Computed values

Q: What does r2SCAN ΔSCF on r2SCAN+rVV10 geometries give for a surface Ta atom (bonded to 5 N, and to S of the adsorbate; 0.5 Å below the adsorbate-free surface's top heavy atom) beside reacted SOCl2 (split into OS (on Ta) and 2 × Cl (on Ta)) on clean (100) facet of the cubic polymorph of TaN (distorted structure) (at a coverage of 0.65/nm²) (remark: its lab check passed, but had no case like this; the thin slab distorts; the surface is metastable, as it has a lower form; the slab is probably too thin, so it may be 0.4 eV off; other products may be lower)?
A: The Ta 4f7/2 core-level shift with respect to the substrate line is -0.31 eV, the initial-state component of the Ta 4f7/2 binding energy shift with respect to the substrate line is -0.42 eV and the Ta 4f7/2 final-state shift vs. the substrate line is 0.11 eV.